First-principles data

bixbyite In2O3 (space group Ia-3), Mn on In's site, C2-symmetric In site, charge +1, 3 unpaired electrons, no free-carrier scattering, 1e20 defects/cm³ | PBEsol (partly with r2SCAN force constants) + T-matrix and Boltzmann transport (remark: the same calculation in r2SCAN missed its lab check on dopants that give free carriers; the defect's scattering is probably a little low; leaves out scattering by the defect's spin or reorientation) | lattice thermal conductivity suppression (1 − κL/κL,0) at 300 K 7.7 % | Δ(1/κ) at 300 K 6.5 m K/kW
AlN (aluminium nitride), Cr-on-Al substitution (Cr_Al), charge state -1, 4 unpaired electrons, free-carrier scattering neglected, defect concentration 1 × 10²⁰ cm⁻³, directionally averaged | r2SCAN + T-matrix and Boltzmann transport (remark: this method missed its lab check on dopants that give free carriers; the defect's scattering is probably a little low; leaves out scattering by the defect's spin or reorientation) | lattice thermal conductivity suppression (1 − κL/κL,0) at 300 K 61 % | Δ(1/κ) at 300 K 4.5 m K/kW
ZnInGaO4 (IGZO) (space group R3m, #160), Al interstitial defect (Al_i), orientationally averaged, ordered configuration, 1×10²⁰ cm⁻³ defects in the +3 charge state, without scattering by free carriers | HSE06 (partly with r2SCAN force constants) + T-matrix and Boltzmann transport (remark: the same calculation in r2SCAN missed its lab check on dopants that give free carriers; the defect's scattering is probably a little low; the real, disordered material conducts heat much less well; probably a little high, from the phonon mesh) | lattice thermal conductivity suppression (1 − κL/κL,0) at 300 K 39 % | Δ(1/κ) at 300 K 26 m K/kW
BN (boron nitride) (space group F-43m, #216), W interstitial defect (W_i), neutral charge state, defect density 1×10²⁰ cm⁻³ | r2SCAN + T-matrix and Boltzmann transport (remark: this method missed its lab check) | lattice thermal conductivity suppression (1 − κL/κL,0) at 300 K 82 % | Δ(1/κ) at 300 K 5.6 m K/kW
β-carborundum, Y-on-Si substitution (Y_Si), defect charge +1, spin moment 2 μB, concentration 1·10²⁰ cm⁻³, neglecting scattering by free electrons and holes | HSE06 (partly with r2SCAN force constants) + T-matrix and Boltzmann transport (remark: the same calculation in r2SCAN missed its lab check on dopants that give free carriers; the defect's scattering is probably a little low; leaves out scattering by the defect's spin or reorientation; may not be converged in the phonon mesh; from a small supercell, whose images affect the defect strongly) | lattice thermal conductivity suppression (1 − κL/κL,0) at 300 K 68 % | Δ(1/κ) at 300 K 4.0 m K/kW
monoclinic HfO2 (space group P21/c), Ni on Hf's site, charge -2, 2 unpaired electrons, no free-carrier scattering, 1e20 defects/cm³, averaged over directions | PBEsol (partly with r2SCAN force constants) + T-matrix and Boltzmann transport (remark: the same calculation in r2SCAN missed its lab check on dopants that give free carriers; the defect's scattering is probably a little low; leaves out scattering by the defect's spin or reorientation; the host's anharmonic force constants fit less well than usual) | lattice thermal conductivity suppression (1 − κL/κL,0) at 300 K 19 % | Δ(1/κ) at 300 K 17 m K/kW